Computed values

BEEF-vdW predicts that SnHfZrTe6 [P3m1] has a calculated electronic band gap of 0.0 eV.

HSE06 predicts that Co$_{2}$Pd$_{2}$Cu$_{3}$ [Imm2] has a magnetic moment per atom of 0.7 μB/atom.